Computed values

[DFT (r2SCAN)] K3VO8C (space group Cm, no. 8): rms displacement along one axis at 0 K (K) = 0.064 Å, rms displacement along one axis at 0 K (V) = 0.044 Å, rms displacement along one axis at 0 K (C) = 0.057 Å, rms displacement along one axis at 0 K (O) = 0.069 Å